Simulation summary

1. ordered PbS0.25Se0.5Te0.25 (space group Imma), Imma ordered phase, 62% dissimilar pairs: r²SCAN V/N 30 Å^3/atom
2. FePb4 (space group P4/mcc): HSE03 electron spin polarization in an energy window around E_F -10.18 %, largest local spin magnetic moment μ_spin 3.135 μB
3. C15 ZrMo2 (space group Fd-3m): vdW-DF-cx DOS within ~0.2 eV of E_F 0.567 states/eV per atom
4. Zr4CuNi (space group I422): EAM (force field) C44 49.97 GPa, Poisson's ratio from the Hill-averaged bulk and shear moduli 0.377, v_L (polycrystal) 4.632 km/s, polycrystalline transverse sound velocity 2.059 km/s, θ_D^el 264.2 K
5. In4S2Se3Te (space group Pm), at 4.5 GPa: rev-vdW-DF2 optical reflectance for 589 nm light 37.43 %, RI at 589 nm 3.861, extinction coefficient at 589 nm 1.025, RI at 193 nm 1.614, extinction coefficient at 193 nm 2.202
6. Cu3Ag2In (space group C2): AM05 DOS within ~0.2 eV of E_F 0.284 states/eV per atom
7. C20H16 (space group P-1), under 4.5 GPa pressure: TPSS calculated smallest direct gap 2.785 eV
8. Sr2YFeO6 (space group Fm-3m): r²SCAN Poisson's ratio from the Hill-averaged bulk and shear moduli 0.301, v_L (polycrystal) 6.858 km/s, polycrystalline transverse sound velocity 3.660 km/s, θ_D^el 517.6 K
9. VNi (space group Amm2): r2SCAN+rVV10 calculated electronic band gap 0.0 eV
10. ordered BeAg2Si0.5Ge0.5Te4 (space group Amm2): LDA DOS within ~0.4 eV of E_F 0.260 states/eV per atom
11. CaAuBi (space group P63/mmc): PBEsol shear modulus (VRH average) 18.81 GPa, polycrystalline Young's modulus (Hill) 50.32 GPa, C11 117.5 GPa, C12 87.27 GPa, C13 21.64 GPa, C33 49.50 GPa
12. HfTaSnS6 (space group P3m1): rev-vdW-DF2 DOS within ~0.2 eV of E_F 0.270 states/eV per atom
13. NbRu4Ge3 (space group Pmmm): PBEsol+SOC (remark: doubtful: it includes the strain energy of another functional's geometry) E_f -0.3 eV/atom
14. Hf2NiSi2 (space group C2/m): LDA (remark: doubtful: it includes the strain energy of another functional's geometry) E_f -0.9 eV/atom
15. WC-type ZrSe: GFN1-xTB (tight binding) DOS within ~0.2 eV of E_F 2.204 states/eV per atom, mean Fermi velocity ⟨v_F⟩ 0.549 10⁵ m/s, shear modulus (VRH average) 27.54 GPa, polycrystalline Young's modulus (Hill) 69.76 GPa, C11 87.98 GPa, C12 26.90 GPa
16. MgZrN2 (space group I4_1/amd): HSE06 calculated smallest direct gap 1.590 eV, directional harmonic mean hole mass ⟨1/m_h*⟩⁻¹ 0.419 m₀
17. MgGeTl2In2O8 (space group Cm): r²SCAN V/N 14 Å^3/atom
18. ZrOs2Sn (space group Fm-3m): PET-OMat-S (machine-learned potential) (remark: without LO-TO splitting) highest-frequency Γ mode without LO–TO splitting 195 cm^-1
19. TaNb4VC3 (space group Cm): HSE06 (remark: doubtful: it includes the strain energy of another functional's geometry) E_f -0.6 eV/atom
20. La2LuNiAl3Ge2 (space group Amm2), +1% strain applied along the [010] axis: PBEsol DOS within ~0.2 eV of E_F 0.489 states/eV per atom, strain-induced change in total energy 0.310 meV/atom, uniaxial stress (+ tensile, − compressive) 0.506 GPa
21. ordered Mg0.25Zn0.75O (space group Cm): r²SCAN E_f -2.0 eV/atom
22. PbHfS3 (space group R3c), ε_biax = -2.4% in the (0001) plane: LDA directional harmonic mean hole mass ⟨1/m_h*⟩⁻¹ 0.554 m₀
23. NaSrHfNbO6 (space group F-43m), ε_biax = +2% in the (001) plane: r²SCAN strain-induced change in total energy 13.09 meV/atom, mean biaxial stress (tension positive) 7.954 GPa
24. Ti3AuIn2 (space group P4/mmm): LDA DOS within ~0.2 eV of E_F 0.974 states/eV per atom